Simulation summary

According to HISS, PdFe₂Cu₂Ni₂ [P-1, #2] has a calculated band gap of 0.0 eV.